First-principles data

compound; space group; theory; remark; magnetic moment [μB per atom]
Cd4KP3; R-3m; HSE06; -; 0.00
Zr2ScS4; P2/m; r2SCAN; -; 0.00
Be2Ir; I4/mmm; r2SCAN; -; 0.00
Au3Hg2AgS4; P-1; r2SCAN+rVV10; -; 0.00
V2O5; P-4m2; r2SCAN; -; 0.00
Cd4CsAs2I3; P-4m2; r2SCAN+rVV10; -; 0.00
HfOCl2; P21/m; r2SCAN+rVV10; -; 0.00
La2SiICl; C2/m; r2SCAN+rVV10; -; 0.00
InCs2F5; P4/mmm; r2SCAN; -; 0.00
lead tin tetrafluoride (PbSnF4); Aem2; r2SCAN+rVV10; -; 0.00
SrP; Immm; r2SCAN; -; 0.00
PtK3H6; Fm-3m; r2SCAN; -; 0.00
BaNa2; P6_222; r2SCAN; -; 0.00
In2ZrLi; Fm-3m; r2SCAN; -; 0.00
Bi2Na5H; Cm; r2SCAN; -; 0.00
sodium hexafluorocobaltate (Na3CoF6); P2_1/c; r2SCAN+U; the magnetic order is undecided; 0.00
Ga3Si2P3; R3m; r2SCAN; -; 0.00
La4Ge3; I-43d; r2SCAN+rVV10; -; 0.00
InTcHf2; P4/mmm; r2SCAN; -; 0.00
CaLiSb; Pnma; r2SCAN+rVV10; -; 0.00
WS4; Pmmm; r2SCAN+rVV10; -; 0.00
B1 thulium monoantimonide; -; r2SCAN+rVV10; 4f moments left out; 0.00
Pb13Ca4NaSb2; P4/m; r2SCAN; -; 0.00
ThHfSn; I4/mmm; PBE; -; 0.00